Calculated properties

DFT-r2SCAN run on Zn3PtO5 (P-1) finished: ΔH_f = -1.2 eV atom⁻¹
DFT-r2SCAN run on AgZn5C3 (P1) finished: ΔH_f = 0.0 eV atom⁻¹
DFT-r2SCAN run on SrTaCu2As3 (Cmce) finished: ΔH_f = -0.5 eV atom⁻¹
rev-vdW-DF2 run on disilicon tritelluride (Si2Te3) (C2/c) finished: ΔH_f = 0.0 eV atom⁻¹ [measured: Si2Te3 (P-31c): formation enthalpy -18.6 kcal/mol (298 K)]
DFT-r2SCAN run on Fe8Ge2Si9 (P-4c2) finished: ΔH_f = 0.0 eV atom⁻¹
DFT-r2SCAN run on NbVAs2 (P21/m) finished: ΔH_f = -0.7 eV atom⁻¹
DFT-PBEsol run on CaCeEuYBi2Au2O12 (P1) finished: ΔH_f = -2.0 eV atom⁻¹
r²SCAN+rVV10 run on Rb4CuPdS4 (C2/m) finished: ΔH_f = -1.0 eV atom⁻¹
r²SCAN+U run on ZnNiFeGaO5 (Pm) finished: ΔH_f = -1.7 eV atom⁻¹
r²SCAN+rVV10 run on TaMoSe4 (P-1) finished: ΔH_f = -0.8 eV atom⁻¹
DFT-r2SCAN run on Ba2Fe3O7 (I-4) finished: ΔH_f = -2.1 eV atom⁻¹
DFT-r2SCAN run on AlGe (Cmcm) finished: ΔH_f = 0.0 eV atom⁻¹
DFT-r2SCAN run on Ni2AlZr2N5 (R3m) finished: ΔH_f = -1.0 eV atom⁻¹
DFT-r2SCAN run on Sc5MgSi (P21/m) finished: ΔH_f = -0.2 eV atom⁻¹
DFT-r2SCAN run on Sc4Mg3Ag3 (Amm2) finished: ΔH_f = -0.1 eV atom⁻¹
DFT-r2SCAN run on V2FeIr (Ama2) finished: ΔH_f = -0.4 eV atom⁻¹